Simulation summary

amorphous-phase ZrSiO$_4$, one Ne atom, guest in the most stable position of one cell, its centre 2.48 Å from the nearest atom of the empty glass, nearest guest–host pair Ne–O at 2.60 Å by rev-vdW-DF2 on r²SCAN+rVV10 geometries (remark: not checked against measurements; a learned potential made the glass) → binding energy of the dissolved species in the host (free gas as zero, negative if bound) 0.12 eV
OsAl (#221), Fe$_\text{Al}$, rich limits from the elemental reference phases or the onset of spontaneous vacancy formation, neglecting secondary compound phases by optB86b-vdW on r²SCAN geometries (remark: not checked against measurements) → dissolution energy of Fe from bulk Fe (Os-rich) 0.24 eV, dissolution energy of Fe from bulk Fe (Al-rich) 0.97 eV
ScAl (Pm-3m), interstitial Ar, most stable site, Ar next to 2 Al and 4 Sc, host Al displaced off the lattice sites, Ar taken from Ar gas by PBEsol on rescaled r²SCAN geometries (remark: not checked against measurements) → heat of solution without zero-point correction 7.01 eV, solution energy including r2SCAN zero-point energy 7.06 eV
P atom inserted into amorphous Ta$_{36}$Si$_{14}$N$_{50}$, optimized from starting points in the largest free-volume pockets, avg. over sites by PBEsol on r²SCAN geometries (remark: not checked against measurements; a learned potential made the glass; the glass settled further at some sites; an estimate, as the glass settled further at some sites) → solution energy referenced to bulk P 0.11 eV
HfN (#225), Cd$_\text{N}$, rich limits from the elemental reference phases or the onset of spontaneous vacancy formation, neglecting secondary compound phases by optB86b-vdW on r²SCAN geometries (remark: not checked against measurements) → dissolution energy of Cd from bulk Cd (Hf-rich) 6.84 eV, dissolution energy of Cd from bulk Cd (N-rich) 8.50 eV
TiSi$_2$ (#63), Ni$_\text{Ti}$ by RPBE on r²SCAN geometries (remark: not checked against measurements) → Ni impurity formation energy, referenced to bulk Ni and bulk Ti 2.23 eV
RhAl (#221), Ta$_\text{Rh}$ by optB86b-vdW on r²SCAN geometries (remark: not checked against measurements) → Ta impurity formation energy, referenced to bulk Ta and bulk Rh 3.30 eV
Ag atom inserted into amorphous Si$_4$O$_5$N$_2$, q = +1, midgap Fermi level, mean over the most stable site in each supercell by HSE06 on r²SCAN geometries (remark: not checked against measurements; a learned potential made the glass) → solution energy relative to a free Ag atom -0.83 eV
PtAl$_2$ (#225), N$_\text{i}$, lowest-energy site, N referenced to gas-phase N$_2$ by RPBE on rescaled r²SCAN geometries (remark: not checked against measurements; the lowest interstitial has a host atom off its site, which may take a high barrier to reach; in the undisturbed crystal it would dissolve less, bind to vacancies much more strongly and perhaps move faster) → heat of solution without zero-point correction 0.90 eV, solution energy including r2SCAN zero-point energy 0.91 eV
Mo2C (Pbcn), interstitial Nb by r2SCAN (remark: not checked against measurements; it pushes an atom of Mo off its site) → solution energy of Nb relative to bulk Nb 5.01 eV
V$_2$AlC (#194), Ta$_\text{V}$ by PBEsol on r²SCAN geometries (remark: not checked against measurements) → Ta impurity formation energy, referenced to bulk Ta and bulk V 0.25 eV
Ti$_3$SiC$_2$ (#194), Ir$_\text{Si}$ by PBEsol on r²SCAN geometries (remark: not checked against measurements) → Ir impurity formation energy, referenced to bulk Ir and bulk Si 0.88 eV